First-principles data

r2SCAN+D4 gives the (0001) face of Ge2Sb2Se5 (P-3m1, #164) an ionization energy of 5.3 eV.